| compound | space group | system | functional | remark | transverse orbital magnetoresistance Δρ/ρ at Bλ = 100 T nm (averaged over three axes) [%] | transverse orbital magnetoresistance Δρ/ρ at Bλ = 1000 T nm (averaged over three axes) [%] | orbital LMR at B × MFP = 100 T nm (mean of three axes) [%] | orbital LMR at B × MFP = 1000 T nm (mean of three axes) [%] |
|---|---|---|---|---|---|---|---|---|
| LaRh3Si2 | Imma, No. 74 | relaxed using the r2SCAN functional, c the shortest axis and b the longest | r2SCAN + Boltzmann transport with a constant mean free path | not checked against measurements | 1.7 | 71 | 0.53 | 11 |
| Au5Ba | P6/mmm, No. 191 | geometry optimized at the r²SCAN level | HSE06 + Boltzmann transport with a constant mean free path | not checked against measurements | 3.3 | 67 | 1.7 | 27 |
| Cu8Rb3S6 | C2/m, No. 12 | crystal structure from r²SCAN, cell edges b, c, a in order of increasing length | HSE06 + Boltzmann transport with a constant mean free path | not checked against measurements | 1.9 | 46 | 1.6 | 33 |
| A15 Nb3Te | - | geometry optimized at the r²SCAN level | LAK + Boltzmann transport with a constant mean free path | not checked against measurements | 1.6 | 33 | 0.30 | 4.3 |
| AlHfPt | P-62c, No. 190 | geometry optimized at the r²SCAN level | r2SCAN + Boltzmann transport with a constant mean free path | not checked against measurements | 1.8 | 56 | 0.74 | 15 |
| D024 HfPt3 | - | geometry optimized at the r²SCAN level | PBEsol + Boltzmann transport with a constant mean free path | not checked against measurements | 1.6 | 74 | 0.30 | 5.4 |
| AlPt3 | I4/mcm, No. 140 | geometry optimized at the r²SCAN level | LAK + Boltzmann transport with a constant mean free path | not checked against measurements; the lattice has imaginary phonons at 295 K in one or more functionals | 1.6 | 32 | 0.89 | 19 |
| As2Mo | C2/m, No. 12 | crystal structure from r²SCAN, cell edges b, c, a in order of increasing length | HSE06 + Boltzmann transport with a constant mean free path | not checked against measurements | 0.81 | 36 | 0.43 | 14 |
| BHfRh3 | Pm-3m, No. 221 | geometry optimized at the r²SCAN level | HSE06 + Boltzmann transport with a constant mean free path | not checked against measurements; its Fermi surface is small, so slight doping could change this greatly; it has a gap, or nearly one, in some functional, so may be no metal | 4.5 | 340 | 0.056 | 0.24 |
| Sn2Y | Cmcm, No. 63 | relaxed using the r2SCAN functional, c the shortest axis and b the longest | PBEsol + Boltzmann transport with a constant mean free path | not checked against measurements | 2.0 | 46 | 1.1 | 22 |
| Al3CuLa | I4mm, No. 107 | geometry optimized at the r²SCAN level | LAK + Boltzmann transport with a constant mean free path | not checked against measurements | 0.78 | 25 | 0.35 | 11 |
| TiCu4 | Pnma | r2SCAN structure, axes b < a < c | PBEsol + Boltzmann transport with a constant mean free path | not checked against measurements | 2.0 | 47 | 1.1 | 19 |
| HfNiP | Pnma | r2SCAN structure, axes b < a < c | HSE06 + Boltzmann transport with a constant mean free path | not checked against measurements | 2.4 | 54 | 1.4 | 28 |
| C15 Ni2Zr | - | geometry optimized at the r²SCAN level | r2SCAN + spin-orbit coupling + Boltzmann transport with a constant mean free path | not checked against measurements; the lattice has imaginary phonons at 295 K in one or more functionals | 1.2 | 43 | 0.61 | 17 |
| Hf2InC MAX phase | P63/mmc | r2SCAN structure | r2SCAN + spin-orbit coupling + Boltzmann transport with a constant mean free path | not checked against measurements | 2.0 | 71 | 0.27 | 5.2 |
| LuNiGe | Pnma | r2SCAN structure, axes b < a < c | r2SCAN + Boltzmann transport with a constant mean free path | not checked against measurements | 2.1 | 43 | 1.3 | 23 |
| WAl4 | Cm | r2SCAN structure, axes c < a < b | PBEsol + Boltzmann transport with a constant mean free path | not checked against measurements | 1.3 | 42 | 0.40 | 12 |
| Au2Ni4Si7 | C2/m, No. 12 | crystal structure from r²SCAN, cell edges b, c, a in order of increasing length | r2SCAN + spin-orbit coupling + Boltzmann transport with a constant mean free path | not checked against measurements | 1.5 | 40 | 0.76 | 18 |
| Y3In5 | Cmcm | r2SCAN structure, axes b < a < c | PBEsol + Boltzmann transport with a constant mean free path | not checked against measurements | 4.1 | 74 | 1.7 | 20 |
| AlPt2 | Pnma, No. 62 | r²SCAN geometry, b < a < c setting | PBEsol + Boltzmann transport with a constant mean free path | not checked against measurements | 1.4 | 43 | 0.79 | 21 |
| Lu5Si3 | P63/mcm, No. 193 | geometry optimized at the r²SCAN level | PBEsol + Boltzmann transport with a constant mean free path | not checked against measurements | 2.1 | 41 | 0.75 | 13 |
| BaGe3Pt | I4mm, No. 107 | geometry optimized at the r²SCAN level | PBEsol + Boltzmann transport with a constant mean free path | not checked against measurements | 1.6 | 41 | 0.72 | 14 |
| monoclinic Ni3Ta | - | crystal structure from r²SCAN, cell edges a, b, c in order of increasing length | r2SCAN + Boltzmann transport with a constant mean free path | not checked against measurements | 1.2 | 44 | 0.56 | 16 |
| LiPt2 | Fd-3m, No. 227 | geometry optimized at the r²SCAN level | r2SCAN + spin-orbit coupling + Boltzmann transport with a constant mean free path | not checked against measurements | 0.90 | 31 | 0.48 | 12 |